First-principles data

crystal & space group & functional & computed band gap [eV] \\
\hline
Mg3ZnSe4 & Pmn21 & r²SCANh & 3.53 \\
Al$_{9}$Si$_{2}$O$_{19}$B & Cm & DD-RSH-CAM & 9.33 \\
Sn$_{2}$Zn$_{2}$AsP$_{3}$ & C2 & G0W0 with spin-orbit coupling & 1.37 \\
YMoN3 & Pna21 & hybrid DFT (HSE06) & 2.09 \\
KHgCl3 & Pnma & r²SCAN+rVV10 & 3.13 \\
Al$_{22}$Mg$_{7}$O$_{40}$ & Cm & r²SCAN0 & 7.05 \\
VNa$_{3}$O$_{4}$ & I$\bar{4}$2m & DD-r²SCANH & 7.98 \\
InSrON & Pca2$_{1}$ & hybrid DFT (HSE06) & 1.82 \\
ordered HgTe$_{0.5}$S$_{0.5}$ & P3m1 & TASK & 0.00 \\
Sc$_{4}$SbTe$_{3}$ & P6$_{3}$/mmc & r²SCAN+D4 & 0.00 \\
Mo$_{2}$AlLiO$_{8}$ & P$\bar{1}$ & HSEsol & 5.26 \\
Ba$_{5}$SbI$_{4}$ & I4/m & DFT (r2SCAN) & 0.00 \\